Simulation summary

At the r²SCAN level, NaInSn2 (P2_12_12_1) shows a volume of 30.0 Å^3/atom.
According to HSE06+D3, Zn5Se4S (R3m) has a total magnetic moment per atom of 0.00 Bohr magnetons per atom.
At the r²SCAN level, a (010)-oriented SrPd2Sn2 surface (P2_1/m) shows an electron work function of 3.90 eV.
According to r²SCAN, Mg2Pd5Te (Pbam) has a total magnetic moment per atom of 0.00 Bohr magnetons per atom.
According to r²SCAN, Li3Ni4Cu (Pmna) has a root-mean-square Fermi speed ⟨v_F²⟩^(1/2) of 3.05 10⁵ m/s, a plasma frequency along the a axis of 4.23 eV, a b-axis plasma frequency of 3.09 eV and an unscreened plasma frequency along c of 3.55 eV.
According to r²SCAN, Y2MgNi2 (P4/mbm) has a bulk elastic modulus of 74 GPa.
According to r²SCAN+DMFT at 600 K with a fixed double counting, ThFe2Ge2 (I4/mmm) has a daylight transmittance of a 10 nm film of the metal from dynamical mean-field theory of 26 %, a band gap in the paramagnetic state (DMFT optics) of 0.0 eV, an optical spectral weight ratio SW_DMFT/SW_band (0.5 eV cutoff) of 80 %, a DMFT-calculated linear absorption coefficient for 5000 nm light of 24.6 per μm, a reflectivity at 5000 nm (DMFT) of 81 % and a flat-surface solar absorptivity calculated by DMFT of 50.2 %.
At the HSE level, orthorhombic barium metasilicate shows a computed E_g of 6.38 eV.
At the DD-RSH-CAM with spin-orbit coupling level, famatinite-type InGa3P4 shows a computed E_g of 2.28 eV.
According to HSE, wurtzite zinc selenide (P6_3mc) has a total magnetic moment per atom of 0.00 Bohr magnetons per atom.
At the r²SCAN level, alpha-pentatantalum trisilicide (I4/mcm) shows a total magnetic moment per atom of 0.00 Bohr magnetons per atom.
According to AMSET without the carriers' screening of phonons (r²SCAN's bands fitted to HSE06's, with spin-orbit coupling), chalcopyrite copper gallium sulfide (I-42d) has a relative contribution of polar optical phonons to hole scattering in the pure crystal at 600 K of 97 %, a ratio of the maximum p-type power factor along the best axis to the worst-axis power factor at the same carrier concentration (AMSET, 600 K) of 1.0, a peak thermoelectric power factor (PF) for holes along the most favorable axis calculated with AMSET at 600 K of 26.6 μW/(cm K²), a σ (p = 10¹⁹ cm⁻³, 600 K, AMSET) of 22 S/cm and a μ_h (p = 10¹⁹ cm⁻³, 600 K, AMSET) of 14 cm²/Vs.
At the r²SCAN level, full-Heusler Co2MnGe shows a shear modulus of elasticity of 108 GPa and an elastic modulus (E) of 277 GPa.
According to r²SCAN+rVV10, CuMg2InS4 (I-42m) has a volume of 21.7 Å^3/atom.
According to r²SCAN, La3Mg7Tl4 (Immm) has a shear modulus of elasticity of 27 GPa and an elastic modulus (E) of 68 GPa.
According to strained cells' levels (r²SCAN, without spin-orbit coupling), CuHg2AlTe4 (I-4) (temperature: 300, bands: hse06, carriers: holes, doping: 19) has a DP constant for holes of 2.1 eV.